Calculations on tetragonal hafnium germanate (HfGeO4) [P-4m2, no. 115] (on the lattice of HfZrO4) with rSCAN yield a calculated minimum direct energy gap of 0.464 eV.
Calculations on YAlO3 [R-3c] (+3.38% shear strain between [0001] and [1-100]) with HSE06@PBE yield a calculated minimum direct energy gap of 6.751 eV.
With revPBE+D3(BJ), we obtain for trigonal C6 Si5 Sn1 [P3m1, no. 156] (-2% uniaxial strain along [0001]) a calculated minimum direct energy gap of 2.610 eV.
Calculations on Ge2STe [Pm] (+0.8% biaxial strain in the (100) plane) with PW91 yield a calculated minimum direct energy gap of 0.400 eV.